Simulation summary

Compound & Symmetry & System & Method & Remark & Result & measured \\
\hline
CuAuZnGeSe4 & I-4 & - & DFT-r2SCAN & - & cell parameter a 5.693 Å; c 11.42 Å; crystal density 6.412 g/cm3; average distance from each atom to its closest neighbor 2.444 Å & - \\
double perovskite strontium aluminum niobate & - & - & DFT-PBEsol & - & compression modulus 180 GPa & - \\
SrMg2Zn2 intermetallic & I4/mmm & - & DFT-r2SCAN & - & mean atomic volume 24 Å^3/atom & - \\
LiNbRhGa intermetallic & F-43m & - & PBE0 & - & calculated band-gap energy 1.6 eV & - \\
Zr3IrZnNiAl3 & P-6 & - & DFT-PBEsol & - & D(E) averaged from about 0.2 eV below to about 0.2 eV above E_F 0.404 states/eV per atom; modulus of rigidity (Hill average) 63.68 GPa; aggregate Young's modulus Y (VRH) 166.5 GPa; elastic stiffness constant C11 222.2 GPa; elastic stiffness constant C12 79.31 GPa; elastic stiffness constant C13 129.1 GPa & - \\
Cd3In2GaP3Se3 & Cm & under 1 GPa pressure & MACE-MPA-0+D3(BJ) (machine-learned potential) & without LO-TO splitting & highest phonon wavenumber at q = 0 (without LO–TO splitting) 341 cm-1 & - \\
AlHF2 & C2/c & - & DD-PBE0 & - & calculated band-gap energy 10.0 eV & - \\
ScAgZnAl intermetallic & F-43m & - & PBEsol+SOC & - & lowest zone-centre optic mode frequency (negative when imaginary) 121.0 cm-1 & - \\
SrPd2Al3 intermetallic & P6/mmm & - & MS-B86bl & - & enthalpy of formation -0.7 eV atom⁻¹ & - \\
In2Ga2Se3Te & R3m & - & r²SCAN+D3(BJ) & - & mean atomic volume 28 Å^3/atom & - \\
Co2FeAl intermetallic & Fm-3m & ε_biax = -1% in the (001) plane & DFT-HSE06 & - & net spin moment 1.3 μB/atom & unstrained Co2FeAl (Fm-3m): saturation moment per atom 1.38 μB \\
Li2O & Pnma & +0.8% uniaxial strain along [100] & DFT-PBEsol & - & lowest zone-centre optic mode frequency (negative when imaginary) 164.3 cm-1 & - \\